Computed values

* GeS2 glass, reaction Ge-S + H2 → Ge-H + H-S of one molecule with one Ge-S bond, once the molecule has reacted with one 2.25 Å bond between the attacked Ge (bonded to 4 S) and the leaving S (bonded to 2 Ge, bond angle 104°), selected for its low transition state: r²SCAN+rVV10 (remark: a learned potential made the glass; other bonds change too) net Bader charge of the germanium atom under attack 1.37 e, leaving S Bader charge -0.33 e, Bader charge of the molecule's attacking hydrogen -0.27 e, Bader charge on the transferred H atom 0.06 e
* GeSe2 glass, reaction Ge-Se + H2O → Ge-OH + H-Se of one molecule with one Ge-Se bond, at one 2.4 Å bond picked for a low product, with the attacked Ge bonded to 4 Se, and the leaving Se to 1 Se and 1 Ge at an angle of 108° to the bond, in the product: r²SCAN+rVV10 (remark: a learned potential made the glass) net Bader charge of the germanium atom under attack 1.36 e, leaving Se Bader charge 0.07 e, Bader charge of the molecule-derived O -1.24 e, Bader charge on the transferred H atom 0.00 e
* amorphous GeSe, reaction Ge-Ge + H2S → Ge-SH + H-Ge of one molecule with one Ge-Ge bond, at one 2.72 Å bond picked as typical, with the attacked Ge bonded to 2 Se and 1 Ge, and the leaving Ge to 2 Se and 2 Ge at angles of 114°, 115° and 127° to the bond, at the transition state: r²SCAN+rVV10 (remark: a learned potential made the glass) net Bader charge of the germanium atom under attack 0.74 e, leaving Ge Bader charge 0.54 e, Bader charge of the molecule-derived S -0.29 e, Bader charge on the transferred H atom 0.03 e
* GeO2 glass, reaction Ge-O + HCl → Ge-Cl + H-O of one molecule with one Ge-O bond, reacted configuration for one typical 1.74 Å bond, starting first shell of attacked Ge: 4 O, of departing O: 2 Ge, starting angle at O 126°: r²SCAN+rVV10 (remark: a learned potential made the glass; the attacked bond doesn't fully break) net Bader charge of the germanium atom under attack 2.40 e, leaving O Bader charge -1.27 e, Bader charge of the molecule-derived Cl -0.55 e, Bader charge on the transferred H atom 0.67 e